{"formula": "glassy In₂O₃", "case": "In atom (bonded to 5 O; 2.61 Å from the defect) at interstitial H (charge +1; as a hydroxyl; nearest metals In at 2.6 Å, In at 2.6 Å, In at 2.6 Å, In at 2.7 Å and In at 2.8 Å)", "xc": "DFT-r2SCAN", "remark": "such values missed their lab check, which had only other elements; a learned potential made the glass", "quadrupole coupling C_Q of ¹¹⁵In [MHz]": -145, "field-gradient asymmetry η": 0.40}
{"formula": "indium zinc oxide (amorphous, 2 In per 1 Zn)", "case": "In atom (bonded to 6 O at 2.08 to 2.32 Å), sample 8, generated by quenching, no defect introduced", "xc": "LAK on r²SCAN geometries", "remark": "such values missed their lab check, which had only other elements; a learned potential made the glass", "quadrupole coupling C_Q of ¹¹⁵In [MHz]": -87}
{"formula": "glassy InGaZnO₄", "case": "In atom (bonded to 4 O and 1 H; to 5 O without the defect; 1.98 Å from the defect) at an O vacancy holding one H (charge -1; as H on metal; the missing O was bonded to 1 In, 1 Ga and 1 Zn; nearest metals Ga at 1.7 Å, Zn at 1.7 Å, In at 2.4 Å, Ga at 2.6 Å and In at 2.9 Å)", "xc": "DFT-r2SCAN", "remark": "such values missed their lab check, which had only other elements; a learned potential made the glass; it may ionize in a larger cell; metals trap two of the electrons, and in HSE06 such forms are almost never as stable as charge +1", "quadrupole coupling C_Q of ¹¹⁵In [MHz]": -261, "field-gradient asymmetry η": 0.26}
{"formula": "amorphous In-Ga oxide (In:Ga = 2:1)", "case": "In atom (bonded to 6 O at 2.12 to 2.34 Å), defect-free, quenched sample 8", "xc": "LAK on r²SCAN geometries", "remark": "such values missed their lab check, which had only other elements; a learned potential made the glass", "quadrupole coupling C_Q of ¹¹⁵In [MHz]": -216}
{"formula": "amorphous 2:1:2 indium-gallium-zinc oxide", "case": "In atom (bonded to 6 O; to 5 O without the defect; 2.68 Å from the defect) at interstitial H (charge +1; as a hydroxyl; nearest metals Ga at 2.5 Å, Ga at 2.5 Å, Zn at 2.6 Å, In at 2.7 Å and In at 2.7 Å)", "xc": "LAK on r²SCAN geometries", "remark": "such values missed their lab check, which had only other elements; a learned potential made the glass; includes a lasting rearrangement of the glass", "quadrupole coupling C_Q of ¹¹⁵In [MHz]": 176}
{"formula": "amorphous 3:2:1 indium-gallium-zinc oxide", "case": "In atom (bonded to 6 O; 3.94 Å from the defect) at an O vacancy holding one H (charge -1; as H on metal; the missing O was bonded to 2 In and 1 Ga; nearest metals Ga at 1.7 Å, In at 1.8 Å, In at 2.2 Å, Ga at 3.1 Å and Ga at 3.4 Å)", "xc": "HSE06 on r²SCAN geometries", "remark": "such values missed their lab check, which had only other elements; a learned potential made the glass; it may ionize in a larger cell; metals trap two of the electrons, and in HSE06 such forms are almost never as stable as charge +1", "quadrupole coupling C_Q of ¹¹⁵In [MHz]": 151}
{"formula": "amorphous In-Ga-Zn oxide (In:Ga:Zn = 10:1:1)", "case": "In atom (bonded to 5 O; to 6 O without the defect; 2.28 Å from the defect) at an O vacancy (charge +2; the missing O was bonded to 2 In and 1 Zn; nearest metals Zn at 2.2 Å, In at 2.3 Å, In at 2.9 Å, Ga at 3.0 Å and In at 3.6 Å)", "xc": "DFT-r2SCAN", "remark": "such values missed their lab check, which had only other elements; a learned potential made the glass", "quadrupole coupling C_Q of ¹¹⁵In [MHz]": -222, "field-gradient asymmetry η": 0.74}
{"formula": "amorphous 4:1:1 indium-gallium-zinc oxide", "case": "In atom (with a share of the trapped electrons; neighbours O at 2.15, 2.18, 2.24, 2.27 and 2.30 Å; nearest metal In at 2.86 Å; 3.89 Å from the defect) at interstitial H (charge -1; as a hydroxyl; nearest metals Zn at 2.4 Å, In at 2.6 Å, In at 2.7 Å, In at 3.0 Å and In at 3.3 Å)", "xc": "LAK on r²SCAN geometries", "remark": "such values missed their lab check, which had only other elements; a learned potential made the glass; metals trap two of the electrons, and in HSE06 such forms are almost never as stable as charge +1; includes a lasting rearrangement of the glass; the sign means little, as η is near 1", "quadrupole coupling C_Q of ¹¹⁵In [MHz]": 71, "field-gradient asymmetry η": 0.97}
{"formula": "amorphous 2:3:1 indium-gallium-zinc oxide", "case": "In atom (with a share of the trapped electrons; neighbours O at 2.14, 2.15, 2.18 and 2.19 Å; nearest metal Ga at 2.68 Å; 1.75 Å from the defect) at an O vacancy (charge 0; the missing O was bonded to 1 In and 2 Ga; nearest metals Ga at 1.6 Å, In at 1.7 Å, Ga at 2.2 Å, Zn at 2.9 Å and In at 3.1 Å)", "xc": "LAK on r²SCAN geometries", "remark": "such values missed their lab check, which had only other elements; a learned potential made the glass", "quadrupole coupling C_Q of ¹¹⁵In [MHz]": 219, "field-gradient asymmetry η": 0.83}
{"formula": "amorphous In-Ga-Zn oxide (In:Ga:Zn = 2:1:3)", "case": "In atom (with a share of the trapped electrons; neighbours O at 2.08, 2.22, 2.26, 2.45 and 2.46 Å; nearest metal Zn at 2.58 Å; 4.91 Å from the defect) at interstitial H (charge -1; as a hydroxyl; nearest metals Zn at 2.4 Å, Ga at 2.4 Å, Zn at 2.4 Å, Zn at 2.7 Å and Ga at 3.1 Å)", "xc": "HSE06 on r²SCAN geometries", "remark": "such values missed their lab check, which had only other elements; a learned potential made the glass; it may ionize in a larger cell; metals trap two of the electrons, and in HSE06 such forms are almost never as stable as charge +1", "quadrupole coupling C_Q of ¹¹⁵In [MHz]": -449, "field-gradient asymmetry η": 0.78}
{"formula": "indium zinc oxide (amorphous, 1 In per 3 Zn)", "case": "In atom (bonded to 5 O; 3.85 Å from the defect) at an O vacancy (charge 0; the missing O was bonded to 3 In and 1 Zn; nearest metals In at 1.8 Å, In at 2.0 Å, Zn at 2.5 Å, In at 2.7 Å and In at 3.5 Å)", "xc": "HSE06 on r²SCAN geometries", "remark": "such values missed their lab check, which had only other elements; a learned potential made the glass; it may ionize in a larger cell", "quadrupole coupling C_Q of ¹¹⁵In [MHz]": 260}
{"formula": "amorphous 3:1:1 indium-gallium-zinc oxide", "case": "In atom (bonded to 6 O at 2.06 to 2.46 Å), sample 6, generated by quenching, no defect introduced", "xc": "r²SCAN with semicore states", "remark": "such values missed their lab check, which had only other elements; a learned potential made the glass", "quadrupole coupling C_Q of ¹¹⁵In [MHz]": -279}
{"formula": "amorphous In-Ga-Zn oxide (In:Ga:Zn = 1:1:4)", "case": "In atom (bonded to 6 O; 2.70 Å from the defect) at interstitial H (charge +1; as a hydroxyl; nearest metals Zn at 2.4 Å, Ga at 2.4 Å, Zn at 2.6 Å, In at 2.7 Å and Ga at 2.8 Å)", "xc": "DFT-r2SCAN", "remark": "such values missed their lab check, which had only other elements; a learned potential made the glass; includes a lasting rearrangement of the glass", "quadrupole coupling C_Q of ¹¹⁵In [MHz]": -217, "field-gradient asymmetry η": 0.54}
{"formula": "indium zinc oxide (amorphous, 5 In per 1 Zn)", "case": "In atom (with a share of the trapped electrons; neighbours O at 2.07, 2.15, 2.23 and 2.62 Å; H at 2.18 Å; nearest metal In at 2.97 Å; 1.72 Å from the defect) at an O vacancy holding one H (charge -1; as H on metal; the missing O was bonded to 4 In; nearest metals In at 1.7 Å, In at 2.4 Å, In at 2.4 Å, In at 2.8 Å and Zn at 3.4 Å)", "xc": "HSE06 on r²SCAN geometries", "remark": "such values missed their lab check, which had only other elements; a learned potential made the glass; metals trap two of the electrons, and in HSE06 such forms are almost never as stable as charge +1", "quadrupole coupling C_Q of ¹¹⁵In [MHz]": -304, "field-gradient asymmetry η": 0.39}
{"formula": "amorphous 5:1:6 indium-gallium-zinc oxide", "case": "In atom (bonded to 4 O and 1 H; to 6 O without the defect; 2.05 Å from the defect) at an O vacancy holding one H (charge -1; as H on metal; the missing O was bonded to 4 In; nearest metals In at 1.5 Å, In at 2.1 Å, In at 2.2 Å, In at 2.5 Å and Zn at 3.7 Å)", "xc": "LAK on r²SCAN geometries", "remark": "such values missed their lab check, which had only other elements; a learned potential made the glass; it may ionize in a larger cell; metals trap two of the electrons, and in HSE06 such forms are almost never as stable as charge +1", "quadrupole coupling C_Q of ¹¹⁵In [MHz]": 293}
{"formula": "amorphous In-Ga oxide (In:Ga = 1:2)", "case": "In atom (bonded to 5 O; to 6 O without the defect; 3.38 Å from the defect) at interstitial H (charge -1; as a hydroxyl; nearest metals Ga at 2.5 Å, In at 2.7 Å, Ga at 3.1 Å, In at 3.2 Å and Ga at 3.2 Å)", "xc": "LAK on r²SCAN geometries", "remark": "such values missed their lab check, which had only other elements; a learned potential made the glass; the structure isn't a minimum in HSE06; metals trap two of the electrons, and in HSE06 such forms are almost never as stable as charge +1; includes a lasting rearrangement of the glass", "quadrupole coupling C_Q of ¹¹⁵In [MHz]": 369}
{"formula": "indium zinc oxide (amorphous, 1 In per 2 Zn)", "case": "In atom (bonded to 6 O at 2.08 to 2.31 Å), sample 5, generated by quenching, no defect introduced", "xc": "r²SCAN with semicore states", "remark": "such values missed their lab check, which had only other elements; a learned potential made the glass", "quadrupole coupling C_Q of ¹¹⁵In [MHz]": 216}
{"formula": "amorphous 1:4:1 indium-gallium-zinc oxide", "case": "In atom (bonded to 5 O; 3.46 Å from the defect) at interstitial H (charge -1; as H on metal; nearest metals Ga at 1.6 Å, Zn at 2.7 Å, Ga at 3.1 Å, Ga at 3.2 Å and Zn at 3.3 Å)", "xc": "HSE06 on r²SCAN geometries", "remark": "such values missed their lab check, which had only other elements; a learned potential made the glass; usually not the lowest form at this charge", "quadrupole coupling C_Q of ¹¹⁵In [MHz]": -267}
{"formula": "amorphous 5:1:3 indium-gallium-zinc oxide", "case": "In atom (bonded to 5 O; 3.95 Å from the defect) at an O vacancy with one H 3.7 Å away (charge +1; as H on metal; the missing O was bonded to 3 In and 1 Zn; the metals nearest to the vacant site are Zn at 1.6 Å, In at 2.1 Å, In at 2.6 Å, Zn at 3.0 Å and In at 3.0 Å)", "xc": "DFT-r2SCAN", "remark": "such values missed their lab check, which had only other elements; a learned potential made the glass", "quadrupole coupling C_Q of ¹¹⁵In [MHz]": 218, "field-gradient asymmetry η": 0.83}
{"formula": "indium gallium oxide (amorphous, 1 In per 1 Ga)", "case": "In atom (bonded to 6 O at 2.09 to 2.47 Å), sample 8, generated by quenching, no defect introduced", "xc": "r²SCAN with semicore states", "remark": "such values missed their lab check, which had only other elements; a learned potential made the glass", "quadrupole coupling C_Q of ¹¹⁵In [MHz]": 333}
{"formula": "amorphous In-Ga-Zn oxide (In:Ga:Zn = 2:1:1)", "case": "In atom (bonded to 5 O; 2.60 Å from the defect) at interstitial H (charge -1; as H on metal; nearest metals Ga at 1.6 Å, In at 2.6 Å, Ga at 2.7 Å, Zn at 2.7 Å and Ga at 2.8 Å)", "xc": "DFT-r2SCAN", "remark": "such values missed their lab check, which had only other elements; a learned potential made the glass; usually not the lowest form at this charge", "quadrupole coupling C_Q of ¹¹⁵In [MHz]": -268, "field-gradient asymmetry η": 0.38}
{"formula": "indium zinc oxide (amorphous, 1 In per 1 Zn)", "case": "In atom (neighbours O at 2.10, 2.12, 2.18, 2.21, 2.24 and 2.27 Å; nearest metal Zn at 3.14 Å; 3.05 Å from the defect) at interstitial H (charge +1; as a hydroxyl; nearest metals In at 2.6 Å, In at 2.7 Å, In at 2.8 Å, Zn at 3.0 Å and In at 3.1 Å)", "xc": "DFT-r2SCAN", "remark": "such values missed their lab check, which had only other elements; a learned potential made the glass", "quadrupole coupling C_Q of ¹¹⁵In [MHz]": 151, "field-gradient asymmetry η": 0.49}